We ran r2SCAN+rVV10, averaged at 300 K on rhombohedral TlScF6 (R-3) and found that its direction-averaged hole mass is 8.63 m_0.
We ran r2SCAN+rVV10, averaged at 300 K on NaBiF6 (R-3) and found that its direction-averaged hole mass is 17.15 m_0.
We ran r2SCAN+rVV10, averaged at 300 K on PbInF7 (P21/c) and found that its direction-averaged hole mass is 19.49 m_0.
When monoclinic Li2PdF4 (P2_1/c) is calculated with r2SCAN+rVV10, averaged at 300 K, the direction-averaged hole mass is 1.41 m_0.
When orthorhombic CdCl2 (Pnnm) is calculated with r2SCAN+D4, averaged at 300 K, the direction-averaged hole mass is 1.60 m_0.
We ran r2SCAN+D4, averaged at 300 K on YBiO2Cl2 (P4/nmm) and found that its direction-averaged hole mass is 1.08 m_0.
When trigonal TlGaF6 (P312) is calculated with r2SCAN, averaged at 300 K, the direction-averaged hole mass is 3.43 m_0.
We ran r2SCAN+rVV10, averaged at 300 K on tetragonal LiGaSnO4 (P4_122) and found that its direction-averaged hole mass is 5.61 m_0.
We ran r2SCAN+rVV10, averaged at 300 K on Na2PbF6 (Immm) and found that its direction-averaged hole mass is 4.31 m_0.
When rhombohedral Ca2CdBr6 (R-3) is calculated with r2SCAN, averaged at 300 K, the direction-averaged hole mass is 1.74 m_0.
We ran r2SCAN+rVV10, averaged at 300 K on GaCl2 (Pnna) and found that its direction-averaged hole mass is 2.72 m_0.
We ran r2SCAN, averaged at 300 K on SrCd2Br6 (R-3) and found that its direction-averaged hole mass is 3.15 m_0.
We ran r2SCAN, averaged at 300 K on Pb2Zn(BO3)2 (R-3) and found that its direction-averaged hole mass is 2.13 m_0.
We ran r2SCAN+rVV10, averaged at 300 K on beta-Ga2O3 (C2/m) and found that its direction-averaged hole mass is 3.37 m_0.
We ran r2SCAN, averaged at 300 K on rhombohedral Sr2HgBr6 (R-3) and found that its direction-averaged hole mass is 4.08 m_0.
We ran r2SCAN+rVV10, averaged at 300 K on rhombohedral GeClF3 (R3m) and found that its direction-averaged hole mass is 14.03 m_0.
When trigonal Li2SnF6 (P-31m) is calculated with r2SCAN+rVV10, averaged at 300 K, the direction-averaged hole mass is 11.06 m_0.
When Li2PbO3 (C2/c) is calculated with a calculation of effective masses (r2SCAN on HSE06+D3's structure, without spin-orbit coupling), the direction-averaged hole mass is 1.32 m_0, the electron density-of-states effective mass is 0.39 m_0, the m*_e along the lightest axis is 0.33 m_0, the largest principal value of the conduction-band effective mass tensor is 0.46 m_0, the vertical energy gap from the conduction band edge to the next band up is 3.91 eV and the hole density-of-states effective mass is 2.48 m_0.
When rhombohedral TlInF6 (R-3) is calculated with r2SCAN+rVV10, averaged at 300 K, the direction-averaged hole mass is 3.34 m_0.
When rhombohedral Na2ZrBr6 (R-3) is calculated with r2SCAN, averaged at 300 K, the direction-averaged hole mass is 1.23 m_0.
We ran r2SCAN+rVV10, averaged at 300 K on trigonal YOF and found that its direction-averaged hole mass is 2.88 m_0.
We ran r2SCAN, averaged at 300 K on tetragonal Ag2MgF4 (I4/mmm) and found that its direction-averaged hole mass is 7.31 m_0.
We ran r2SCAN+rVV10, averaged at 300 K on Na2SnCl6 (P-31m) and found that its direction-averaged hole mass is 8.49 m_0.
We ran r2SCAN+rVV10, averaged at 300 K on rhombohedral LiBiMgCl6 (R3) and found that its direction-averaged hole mass is 4.08 m_0.